When orthorhombic FrCs3Pt2H4 [Amm2, orthorhombic] is calculated with r2SCAN meta-GGA, the mean distance from Cs to its 5 nearest neighbours is 3.173 Å.